{"compound": "Ta₅V₃", "space_group": "No. 123", "method": "r2SCAN+rVV10+SOC", "mean density of states in a window of roughly ±0.2 eV centred on EF [states/eV per atom]": 1.520}
{"compound": "Ba₄LiB₃N₆", "space_group": "No. 229", "method": "HLE16", "calculated minimum direct band gap [eV]": 3.750}
{"compound": "Al₂PtTi", "space_group": "No. 123", "method": "PET-OMat-S (machine-learned potential)", "GH [GPa]": 52.12, "VRH Young's modulus [GPa]": 138.0, "stiffness matrix element C11 [GPa]": 178.0, "stiffness matrix element C12 [GPa]": 98.81, "stiffness matrix element C13 [GPa]": 117.9, "stiffness matrix element C33 [GPa]": 153.1}
{"compound": "Co3PdMn4", "space_group": "Im-3m", "method": "r2SCAN", "remark": "without LO-TO splitting", "highest phonon wavenumber at q = 0 (without LO–TO splitting) [cm⁻¹]": 315}
{"compound": "In₂GaAs₂Bi", "space_group": "No. 8", "method": "PBEsol", "incompressibility [GPa]": 50}
{"compound": "TaNbRu6", "space_group": "P4/mmm", "method": "HSE06", "mean density of states in a window of roughly ±0.2 eV centred on EF [states/eV per atom]": 0.838}
{"compound": "Na6AgAuO2", "space_group": "P-6m2", "method": "HSE06", "remark": "without LO-TO splitting", "highest phonon wavenumber at q = 0 (without LO–TO splitting) [cm⁻¹]": 510}
{"compound": "VTl₂F₆", "space_group": "No. 225", "system": "uniaxial strain ε = +1.6% along [111]", "method": "PBEsol", "average volume per atom [A^3/atom]": 17.1}
{"compound": "CdTa3B8", "space_group": "P6/mmm", "method": "r2SCAN", "remark": "doubtful: it relaxed to a cell whose proportions differ from the given one's by over 8%", "mean density of states in a window of roughly ±0.4 eV centred on EF [states/eV per atom]": 0.237}
{"compound": "layered hexagonal MoMgN₂", "system": "uniaxially strained by +2% along [0001], zero transverse strain", "method": "HSE06", "calculated electronic band gap [eV]": 1.43}
{"compound": "AuNa₃C₄N₄", "space_group": "No. 161", "method": "PET-OMat-S (machine-learned potential)", "enthalpy of formation [eV atom⁻¹]": -0.13}
{"compound": "Al₂NiRh", "space_group": "No. 123", "method": "HSE06", "remark": "doubtful: it includes the strain energy of another functional's geometry", "enthalpy of formation [eV atom⁻¹]": -1.01}
{"compound": "Al₅GaN₆", "space_group": "No. 156", "system": "uniaxial strain ε = -2% along [0001]", "method": "optB88-vdW", "calculated minimum direct band gap [eV]": 3.691}
{"compound": "LiTlC", "space_group": "F-43m", "method": "PBEsol+D3(BJ)", "enthalpy of formation [eV atom⁻¹]": 0.71}
{"compound": "Sr5MgS6", "space_group": "C2/m", "system": "+2.4% uniaxial strain along [010]", "method": "r2SCAN", "strain energy Es [meV/atom]": 3.614, "uniaxial stress σ (positive in tension) [GPa]": 1.844}
{"compound": "WRuIr2", "space_group": "I-4m2", "method": "PET-OMat-S (machine-learned potential)", "stiffness matrix element C44 [GPa]": 262.5, "Voigt-Reuss-Hill Poisson ratio ν_VRH": 0.234, "longitudinal wave velocity of the polycrystalline aggregate [km s⁻¹]": 5.582, "S-wave velocity of the polycrystalline material [km s⁻¹]": 3.290, "θD from the mean sound velocity [K]": 443.4}
{"compound": "Cu₃Pt₄", "space_group": "No. 146", "method": "SevenNet-0 (machine-learned potential)", "enthalpy of formation [eV atom⁻¹]": -0.11}
{"compound": "TiSi₃C₄", "space_group": "No. 160", "method": "SCAN+rVV10", "enthalpy of formation [eV atom⁻¹]": -0.26}
{"compound": "AgLaBaS₃", "space_group": "No. 63", "system": "uniaxial strain ε = +3% along [001]", "method": "MACE-MPA-0 (machine-learned potential)", "average volume per atom [A^3/atom]": 27.2}
{"compound": "Zn₃Al", "space_group": "No. 166", "system": "biaxially strained by +3% in the (0001) plane", "method": "r2SCAN", "remark": "doubtful", "mean Fermi speed [10⁵ m/s]": 14.69}
{"compound": "LaAgMgCa", "space_group": "No. 216", "method": "LDA+U+SOC", "mean density of states in a window of roughly ±0.2 eV centred on EF [states/eV per atom]": 0.780}
{"compound": "CaBaAs₂", "space_group": "No. 187", "system": "uniaxial strain ε = +2% along [11̄00]", "method": "HSE06", "unit-cell parameter a [angstrom]": 4.843, "lattice parameter c [angstrom]": 6.348, "mass density [g/cm3]": 4.272, "mean nearest-neighbour distance [angstrom]": 2.863, "minimum distance from As to its nearest neighbors [angstrom]": 2.526, "longest As–X distance (X = first-shell neighbor) [angstrom]": 2.526}
{"compound": "Pb4CGe3", "space_group": "P-4m2", "system": "+3% biaxial strain in the (001) plane, other dimensions held", "method": "rev-vdW-DF2", "remark": "without LO-TO splitting", "highest phonon wavenumber at q = 0 (without LO–TO splitting) [cm⁻¹]": 322}
{"compound": "RbLiBr2", "space_group": "P4/nmm", "method": "PBEsol", "εs": 8.1}